Computed values

Task: estimate the PBEsol result for Sc2YAlN4 [Cmm2] (remark: doubtful: it relaxed to a cell whose proportions differ from the given one's by over 8%).
Answer: hole effective mass (harmonic mean over directions) 0.505 mₑ and ΔE relative to the P4mm configuration -30.68 meV per atom

Q: What does HSE06 give for Pb3 S1 Se1 Te1 [C2/m] (remark: doubtful)?
A: The hole effective mass (harmonic mean over directions) is 0.141 mₑ.